Computed values

As4 Cd1 Mg1 Si2 (I$\bar{4}$, tetragonal), temperature: 300, mass of: Cd, mass: 24.3 by Boltzmann equation in the hybrid HSE06, with Cd's mass set to 24.3 -> ⟨κ$_{l}$⟩ (300 K, BTE, HSE06, one element assigned a different mass) 19.31 W/mK, largest principal value of the HSE06 BTE lattice thermal conductivity tensor at 300 K after mass substitution on one element 19.34 W/mK, lattice thermal conductivity along the least conductive direction at 300 K (BTE, HSE06, atomic mass of one element changed) 19.24 W/mK, lattice thermal conductivity anisotropy ratio κ$_{max}$/κ$_{min}$ at 300 K (BTE, HSE06, one element's mass changed) 1.00, average isotopically pure lattice thermal conductivity at 300 K (BTE, HSE06, atomic mass of one element changed) 19.47 W/mK, mean frequency-normalised phonon broadening at 300 K from HSE06 Boltzmann transport with one element's atomic mass artificially changed 0.58 %
Cu2 Mg1 O8 P2 (P1, triclinic), temperature: 300, mass of: Mg, mass: 63.5 by Boltzmann equation in the hybrid HSE06, with Mg's mass set to 63.5 (remark: without scattering by spins) -> ⟨κ$_{l}$⟩ (300 K, BTE, HSE06, one element assigned a different mass) 6.16 W/mK, largest principal value of the HSE06 BTE lattice thermal conductivity tensor at 300 K after mass substitution on one element 7.74 W/mK, lattice thermal conductivity along the least conductive direction at 300 K (BTE, HSE06, atomic mass of one element changed) 4.26 W/mK, lattice thermal conductivity anisotropy ratio κ$_{max}$/κ$_{min}$ at 300 K (BTE, HSE06, one element's mass changed) 1.82, average isotopically pure lattice thermal conductivity at 300 K (BTE, HSE06, atomic mass of one element changed) 6.22 W/mK, a-axis lattice thermal conductivity at 300 K (BTE, HSE06, atomic mass of one element modified) 7.16 W/mK